First-principles data

According to optB88-vdW, a neutral tin-site vacancy (V$_{\mathrm{Sn}}$) (site 3 of 3) in Nb$_{6}$Sn$_{6}$Sr in P6/mmm, hexagonal (26 atoms per supercell) has a DOS within ~0.4 eV of E$_{F}$ of 0.583 states/eV per atom. According to PBEsol, the AsB$_{3}$N$_{2}$(100) surface in I-4m2, tetragonal (slab thickness = 4.2 Å) has a surface energy per unit area of 1.06 J/m². According to r2SCAN, La3RhIn3Sn2 in P31m has a unit cell dimension a of 7.767 angstrom and a unit cell dimension c of 4.627 angstrom. According to r2SCAN, AlCo$_{2}$U$_{2}$ in P4/mbm, tetragonal has a volume of 16.7 Å^3/atom. At the HSE06 level, AsRhV in Pnma, orthorhombic shows a magnetization M of 0.63 μB/atom. According to PBEsol, CsRbPdH4 in I-4m2 has a hole conductivity effective mass (directional harmonic mean) of 6.412 m_0, a Hill shear modulus of 5.53 GPa, a Young's modulus (Voigt–Reuss–Hill average) of 14.56 GPa, a highest zone-center phonon frequency of the computed cell of 1859 1/cm, an excess enthalpy over a mechanical mixture of I4/mmm Rb$_{2}$PdH$_{4}$ and I4/mmm Cs$_{2}$PdH$_{4}$ of 5.724 meV per atom and a ν$_{VRH}$ of 0.317. At the r2SCAN+rVV10 level, Ga substituting for Zn in ScCo2ZnGe2 in P-3m1 (1 in 6) shows a DOS within ~0.4 eV of E$_{F}$ of 0.609 states/eV per atom. At the MEAM (force field) level, PdV in P4/mmm, tetragonal shows an elastic stiffness c44 of 116.8 GPa, a ν$_{VRH}$ of 0.371, an aggregate compressional wave velocity V$_{P}$ of 5.770 km/s, an aggregate shear-wave velocity V$_{S}$ of 2.610 km/s and a Debye temperature Θ$_{D}$ from the average sound velocity of 360.5 K. At the r2SCAN level, a neutral B interstitial in Hf2CrN3 in Immm (30-atom cell) shows a DOS within ~0.4 eV of E$_{F}$ of 0.334 states/eV per atom, a spin polarization P close to the Fermi level of 3.58 %, a net spin magnetization integrated over the cell of 10.22 μB and a largest atomic spin magnetic moment of 2.905 μB. According to MACE-MPA-0 (machine-learned potential), Cr$_{2}$GeSe$_{6}$V in R3, rhombohedral has a volume of 21.1 Å^3/atom. According to PBEsol, the (100) surface of YNiAl2 in Cmmm (8.3 Å film) has a DOS within ~0.2 eV of E$_{F}$ of 0.784 states/eV per atom. According to r2SCAN, Li substituting for Ge in A15 Nb3Ge in Pm-3n (1 in 8) has a unit cell dimension a of 5.150 angstrom, a mean dopant-site bond length (CN = 12) of 2.920 angstrom and a per-atom volume change ΔV/V$_{0}$ of 0.173 %. According to r2SCAN+rVV10, a neutral aluminum-site vacancy (V$_{\mathrm{Al}}$) (site 1 of 4) in Al$_{4}$As$_{7}$Ga$_{4}$Sb in Cm, monoclinic (pure-element reservoirs, 32-atom supercell) (remark: doubtful: it includes the strain energy of another functional's geometry) has a formation enthalpy of 4.08 eV. According to PET-OMat-S (machine-learned potential), the HfN$_{2}$Ti(001) surface in I4$_{1}$/amd, tetragonal (slab thickness = 6.5 Å) has a surface energy per unit area of 1.12 J/m². According to r2SCAN+D3(BJ), Hf$_{3}$S$_{6}$Se$_{2}$Zr in Pm, monoclinic has a unit cell dimension a of 6.351 angstrom, a lattice parameter b of 3.670 angstrom and a unit cell dimension c of 11.94 angstrom. According to r2SCAN, substitutional phosphorus on the sulfur site (P$_{\mathrm{S}}$) (site 1 of 2) in HgS$_{2}$Zn in Pna2$_{1}$, orthorhombic (1/16 substitution) has a unit cell dimension a of 6.862 angstrom, a lattice parameter b of 7.990 angstrom, a unit cell dimension c of 6.572 angstrom, a mean dopant-site bond length (CN = 4) of 2.377 angstrom and a per-atom volume change ΔV/V$_{0}$ of 0.001 %. At the r2SCAN level, a (311) slab of platinum (Pt) in Fm-3m, cubic (slab thickness = 7.1 Å) shows an avg. NN distance r$_{NN}$ of 2.669 angstrom, a separation of the film's two opposite outermost atomic planes of 5.534 angstrom and a minimum distance between any two atoms of 2.643 angstrom. At the PBEsol level, the (110) surface of In4PAs3 in Pmn21 (8.3 Å film) shows an electron affinity of 4.15 eV. According to r2SCAN+SOC, substitutional cadmium on the aluminum site (Cd$_{\mathrm{Al}}$) in MgCu2-type lanthanum dialuminide (1/32 substitution) has a DOS within ~0.4 eV of E$_{F}$ of 0.514 states/eV per atom. According to r2SCAN+D3(BJ)-ATM, the La$_{2}$O$_{6}$ScTi(010) surface in P2$_{1}$/c, monoclinic (slab thickness = 11.3 Å) has a magnetization M of 0.10 μB/atom. According to PBEsol, a (110) film of FeCoAl2 (about 8 Å thick, with Ir for the outermost Co) has an avg. NN distance r$_{NN}$ of 2.441 angstrom, a thickness between the outermost atoms of 6.408 angstrom and a nearest-neighbor distance between a substituted site and the rest of the film of 2.475 angstrom. According to PBEsol, substitutional oxygen on the arsenic site (O$_{\mathrm{As}}$) (site 7 of 8) in Al$_{3}$As$_{8}$B$_{4}$In in Cm, monoclinic (1/24 substitution) (remark: doubtful: it relaxed to a cell whose proportions differ from the given one's by over 8%) has a DOS within ~0.4 eV of E$_{F}$ of 0.127 states/eV per atom. At the HSE06 level, C$_{5}$PtTi$_{7}$ in Cm, monoclinic (pair in the close arrangement) shows a DOS within ~0.4 eV of E$_{F}$ of 0.361 states/eV per atom. According to MACE-MPA-0 (machine-learned potential), Ba4ZrTaRu2O12 in R-3m has a bulk modulus B$_{0}$ of 116 GPa.